When (Al, V)-codoped t-HfO2 (P42/nmc) with dopants on 3.12% and 3.12% of cation sites, respectively (cell and ions relaxed to zero stress, single Hf30AlVO64 SQS cell) is calculated with r²SCAN+rVV10 (remark: the tetragonal cell is distorted, and is tetragonal only on average), the volume per cation site is 32.93 Å3.

We ran r²SCAN+rVV10 on wurtzite-structure Al0.75Sc0.25N with 8.33% of its cation sites occupied by Ga (cell and ions relaxed to zero stress, single Al32Sc12Ga4N48 SQS cell) and found that its volume per cation site is 22.62 Å3, its ratio of the c to the a lattice parameter is 1.559 and its u_avg (wurtzite internal parameter) is 0.3895.

When (Y, P)-codoped t-Hf0.5Zr0.5O2 (P42/nmc) with dopants on 9.38% and 9.38% of cation sites, respectively (cell and ions relaxed to zero stress, single Hf13Zr13Y3P3O64 SQS cell) is calculated with r²SCAN+rVV10 (remark: the tetragonal cell is distorted, and is tetragonal only on average), the volume per cation site is 33.75 Å3.

When Pca2₁ ZrO2 with 12.5% Dy on cation sites, compensated by vacancies on 3.12% of O sites (cell and ions relaxed to zero stress, single Zr28Dy4O62 SQS cell) is calculated with r²SCAN+rVV10 (remark: a more distorted form of the stress-free polar phase is lower), the volume per cation site is 34.78 Å3 and the average anion off-centering along the polar direction, relative to the fluorite sites is 0.244 angstrom.

When Pca2₁ Hf0.5Zr0.5O2 with 12.5% Lu on cation sites, compensated by vacancies on 3.12% of O sites (cell and ions relaxed to zero stress, single Hf14Zr14Lu4O62 SQS cell) is calculated with r²SCAN+rVV10, the volume per cation site is 33.95 Å3 and the average anion off-centering along the polar direction, relative to the fluorite sites is 0.234 angstrom.

When wurtzite Al0.75Sc0.25N with germanium substituted on 18.8% of cation sites and a compensating cation-vacancy concentration of 6.25% of cation sites (zero stress, one Al24Sc12Ge9N48 SQS supercell, best unconstrained minimum-energy path found for switching 48 f.u.) is calculated with r²SCAN+rVV10, the V‡ per cation site is 23.03 Å3, the c/a ratio at the transition state is 1.534 and the calculated energy gap (at the transition state) is 2.70 eV.

We ran r²SCAN+rVV10 on wurtzite AlN with Ca on 8.33% of the cation sites and Si on 8.33% of the cation sites ((0001) film at +3% biaxial strain, one quasi-random Al40Ca4Si4N48 cell) and found that its volume per cation site is 22.32 Å3, its ratio of the c to the a lattice parameter is 1.523, its u_avg (wurtzite internal parameter) is 0.3909 and its mean in-plane stress (tensile positive) is 10.9 GPa.

We ran r²SCAN+rVV10 on Na and Ga co-doped wurtzite ZnO (8.33% and 8.33% of cation sites, respectively) (cell and ions relaxed to zero stress, single Zn40Na4Ga4O48 SQS cell) and found that its volume per cation site is 23.82 Å3, its ratio of the c to the a lattice parameter is 1.604 and its u_avg (wurtzite internal parameter) is 0.3821.

When monoclinic P21/c ZrO2 with 12.5% cation-site La doping and 3.12% of O sites vacant for charge compensation (coherent with the (001) plane of the polar phase at +2% biaxial strain, in its own most stable orientation, one SQS supercell (Zr28La4O62)) is calculated with r²SCAN+rVV10, the volume per cation site is 36.42 Å3 and the mean in-plane stress (tensile positive) is -0.3 GPa.

When Hf0.5Zr0.5O2 in the tetragonal P42/nmc structure with Y replacing 6.25% of the cations, charge-balanced by vacancies on 1.56% of the O sites (coherent with the (111) plane of the polar phase at -2% biaxial strain, in its own most stable orientation, one SQS supercell (Hf15Zr15Y2O63)) is calculated with r²SCAN+rVV10 (remark: the tetragonal cell is distorted, and is tetragonal only on average), the volume per cation site is 33.47 Å3 and the mean in-plane stress (tensile positive) is -2.0 GPa.

We ran r²SCAN+rVV10 on antipolar orthorhombic (Pbca) Hf0.5Zr0.5O2 with Sn on 18.8% of the cation sites (stress-free, one quasi-random Hf13Zr13Sn6O64 cell) and found that its volume per cation site is 33.14 Å3.

We ran r²SCAN+rVV10 on Sc-alloyed AlN in the layered hexagonal phase (layers held flat, 25% Sc on cation sites, ordered in full columns along c) (no external stress, supercell composition Al36Sc12N48) and found that its volume per cation site is 21.24 Å3 and its ratio of the c to the a lattice parameter is 1.266.

When Pca2₁ ZrO2 with 6.25% Al on cation sites, compensated by vacancies on 1.56% of O sites ((111) thin film, in-plane biaxial strain +1%, one Zr30Al2O63 quasirandom supercell, homogeneous ferroelectric switching along the polar/spacer layer-exchange path) is calculated with r²SCAN+rVV10, the V‡ per cation site is 34.02 Å3 and the calculated energy gap (at the transition state) is 4.08 eV.

When ZrO2 in the tetragonal P42/nmc structure with Sr replacing 6.25% of the cations, charge-balanced by vacancies on 3.12% of the O sites (coherent with the (111) plane of the polar phase at 0% biaxial strain, in its own most stable orientation, one SQS supercell (Zr30Sr2O62)) is calculated with r²SCAN+rVV10, the volume per cation site is 34.05 Å3 and the mean in-plane stress (tensile positive) is 0.6 GPa.

When Al0.67Sc0.33N in the flat-layer P6_3/mmc-type hexagonal structure (planarity imposed), 8.33% of cation sites occupied by Ga (ε_xx = ε_yy = -3% referred to the wurtzite phase's (0001) plane, one SQS realization, Al28Sc16Ga4N48) is calculated with r²SCAN+rVV10, the volume per cation site is 20.52 Å3, the ratio of the c to the a lattice parameter is 1.490 and the mean in-plane stress (tensile positive) is -45.4 GPa.

When antipolar orthorhombic (Pbca) HfO2 with Al on 6.25% of the cation sites and compensating vacancies on 1.56% of the O sites (clamped to the polar phase's (111) plane at +3% biaxial strain, in its own lowest orientation, one quasi-random Hf30Al2O63 cell) is calculated with r²SCAN+rVV10, the volume per cation site is 33.68 Å3 and the mean in-plane stress (tensile positive) is 10.3 GPa.